DFT results

amorphous indium-zinc oxide (1:5 In:Zn), Zn atom (bonded to 5 O; to 4 O without the defect; 2.41 Å from the defect) at interstitial H (charge +1; as a hydroxyl; nearest metals Zn at 2.4 Å, Zn at 2.4 Å, Zn at 2.5 Å, Zn at 2.8 Å and Zn at 2.8 Å) / LAK on r2SCAN geometries (remark: such values missed their lab check; a learned potential made the glass) / ⁶⁷Zn quadrupolar coupling constant C_Q -12.0 MHz
SiCO glass without hydrogen (carbon content 9 at.%, represented by Si₄₂C₁₀O₆₄), reaction Si-O + HBr → Si-Br + H-O of one molecule with one Si-O bond, transition state of attack on Si bonded to 3 O and 1 C at one representative 1.66 Å bond, displacing O bonded to 2 Si at 129° to that bond / r2SCAN+rVV10 (remark: the glass is a bond-switching model; the attacked bond doesn't fully break) / Bader effective charge of the Si being attacked 3.00 e / QTAIM charge of the leaving O atom -1.55 e / AIM charge on the bromine atom from the reactant molecule -0.60 e / Bader charge on the transferred H atom 0.64 e
GeH₃NH₂ + NH₃ → GeH₂(NH₂)₂ + H₂ (gas-phase protonolysis) / ωB97X-D3(BJ) / ΔS‡(298 K, 1 bar) relative to separated reactants on the singlet surface -151.6 J/(mol K) / ΔE_ZPE (singlet TS minus separated reactants) -3.5 kJ mol⁻¹
Al(N(CH3)2)2(dmap) adsorbed on Al-terminated NiAl(100), dmap: 1-dimethylamino-2-propoxide / r2SCAN+rVV10//rev-vdW-DF2 (remark: the same calculation in rev-vdW-DF2 missed its lab check) / adsorption energy (negative values indicate binding) -3.55 eV / reaction energy of formation from solid aluminum and the gases CH₄, H₂O, NH₃ and H₂ 3.74 eV
oxidation reaction of SiH(GeH₃)(OH)-GeH₃ (cluster representation of SiGe) at its Si–Ge bond with the aqueous H₂O₂/F⁻ system, microsolvated by 3 additional waters, 1 M etchant with its components preassociated, oxidation via a stepwise route / LC-ωPBE-D3(BJ)/SMD//B3LYP-D4 (remark: this method missed its lab check; ωB97M-V's barriers for Ge and SiGe are far above those from measured etch rates) / maximum Gibbs energy rise from the reactants or any minimum to a later transition state at 25 °C 88.3 kJ mol⁻¹ / log₁₀(k_TST/s⁻¹) per bond (25 °C, [preassociated etchant] = 1 M) -2.7
amorphous gallium-zinc oxide (2:1 Ga:Zn), O atom (bonded to 2 Ga and 1 Zn; 2.59 Å from the defect) at interstitial H (charge -1; as H on metal; nearest metals Ga at 1.6 Å, Zn at 2.1 Å, Ga at 2.3 Å, Ga at 2.9 Å and Ga at 3.1 Å) / HSE06 on r2SCAN geometries (remark: such values missed their lab check; a learned potential made the glass; usually not the lowest form at this charge; includes a lasting rearrangement of the glass) / ¹⁷O quadrupole coupling C_Q (eQV_zz/h) 3.49 MHz
a-Al₂O₃ surface at a coverage of 7.2 OH/nm², band of the Al-O stretch of OH bonded to Al (mixed with the motion of the slab's own bonds; bend of OH bonded to Al; the lower in wavenumber of 2 such; one mode per cell) at the reacting site before the step O-H* + HfCl4 → O-HfCl3* + HCl, supercell cross-section 1.1 nm² / rev-vdW-DF2 (remark: one small patch, and a learned potential made the glass; other bonds also changed, which the equation doesn't show) / d_avg of the bonds involved in the stretching mode 1.747 angstrom
gas-phase ligand exchange Hf(N(CH3)2)3Cp + Zn(C2H5)2 → Hf(N(CH3)2)2(C2H5)Cp + Zn(N(CH3)2)(C2H5) / collision-limit rate theory on r2SCAN-D4//ωB97X-D3(BJ) (remark: not checked against measurements; no saddle was found, and the real rate may be far lower; one step's saddle wasn't found in DFT) / upper bound on log10(k_∞/cm³ molecule⁻¹ s⁻¹) at 100 °C -18.4 / upper bound on log10(k_∞/cm³ molecule⁻¹ s⁻¹) at 200 °C -16.4 / upper bound on log10(k_∞/cm³ molecule⁻¹ s⁻¹) at 300 °C -15.1 / upper bound on log10(k_∞/cm³ molecule⁻¹ s⁻¹) at 400 °C -14.2
amorphous indium-gallium oxide (2:1 In:Ga), O atom (bonded to 1 In and 3 Ga at 1.95 to 2.38 Å), melt-quench model no. 8, without defects / HSE06 on r2SCAN geometries (remark: such values missed their lab check; a learned potential made the glass) / ¹⁷O quadrupole coupling C_Q (eQV_zz/h) -2.28 MHz
V_N near the Al₂SiO₅/GaN(0001) interface, depth 6.2 Å in GaN, interface 2 = N-polar (000-1) GaN meeting Al₂SiO₅, 4 Ga nearest neighbours / HSE (remark: one site in one model; this method missed its lab check; includes rebonding) / configuration-coordinate difference ΔQ between the +3 and +1 charge states 8.3 amu^½ Å
antiparallel bilayer of GaSe-type AlTe sliding from AbbA BaaB to AbbA CbbC stacking, stacking order: bottom → top, anions: uppercase / LDA (remark: not checked against measurements; the LDA lacks long-range dispersion) / interlayer binding energy (in AbbA BaaB stacking) 8.96 meV/Å²
substitutional F at the O site in low-density amorphous InGaZnO₄ (ρ = 5.53 g/cm³), O site, originally CN = 4 with r(O–In) = 2.13, 2.16, 2.22, 2.34 Å / HSE06 (relaxed in HSE06) (remark: a learned potential made the glass; not checked against measurements; one site in one model) / Fermi level, counted upwards from the conduction band minimum, at which the ion takes two electrons and parts into a neutral O vacancy and a distant ion (charge +1) 0.16 eV